ordered Mg0.25Zn0.75S (space group P-43m) by r2SCAN -> net magnetic moment μ 0.0 μ_B/atom
Cu2ZnB2Se5 (space group C2) by HSE06 -> net magnetic moment μ 0.0 μ_B/atom
CaPb2TeO6 (space group P2_1/c) by r2SCAN+rVV10 -> net magnetic moment μ 0.0 μ_B/atom
NaLi2Br3 (space group Cmc2_1) by r2SCAN -> net magnetic moment μ 0.0 μ_B/atom
LiCuSn4Te5 (space group I-4) by r2SCAN -> net magnetic moment μ 0.0 μ_B/atom
Li2LaO2(OH) (space group P2_1/m) by HSE06 -> net magnetic moment μ 0.0 μ_B/atom
RuB2 (ruthenium diboride) (space group Pmmn) by r2SCAN+rVV10 -> net magnetic moment μ 0.0 μ_B/atom
SrIr2GeSi (space group I4mm) by r2SCAN -> net magnetic moment μ 0.0 μ_B/atom
ScTiN2 (space group P4/nmm) by r2SCAN -> net magnetic moment μ 0.0 μ_B/atom
LaRuGeSi (space group Cmcm) by r2SCAN -> net magnetic moment μ 0.0 μ_B/atom
Na2SrGeO4 (space group I-42m) by r2SCAN -> net magnetic moment μ 0.0 μ_B/atom
HfMoSb4 (space group Cm) by r2SCAN+rVV10 -> net magnetic moment μ 0.0 μ_B/atom
Cs3V5O14 (space group P31m) by r2SCAN -> net magnetic moment μ 0.0 μ_B/atom
SbOI (antimonyl iodide) (space group P4/nmm) by r2SCAN+rVV10 -> net magnetic moment μ 0.0 μ_B/atom
Ca(SCN)2 (space group C2/c) by HSE06 -> net magnetic moment μ 0.0 μ_B/atom
LaMgSiB3 (space group I4/mmm) by r2SCAN -> net magnetic moment μ 0.0 μ_B/atom
Ba2NiVS6 (space group P-3m1) by PBEsol -> net magnetic moment μ 0.0 μ_B/atom
Pt3SbTe2 (space group P-3m1) by r2SCAN+rVV10 -> net magnetic moment μ 0.0 μ_B/atom
BaCd2 (space group Imma) by r2SCAN+rVV10 -> net magnetic moment μ 0.0 μ_B/atom
MgPH (space group C2) by r2SCAN -> net magnetic moment μ 0.0 μ_B/atom
TbSc4S5 (space group I4/m) by r2SCAN (remark: 4f moments left out) -> net magnetic moment μ 0.0 μ_B/atom
LiCaPd2Sb2 (space group P-3m1) by r2SCAN -> net magnetic moment μ 0.0 μ_B/atom
Sn2(SO4)F2 (space group P2) by r2SCAN+rVV10 -> net magnetic moment μ 0.0 μ_B/atom
NaMgAs (space group P4/nmm) by r2SCAN -> net magnetic moment μ 0.0 μ_B/atom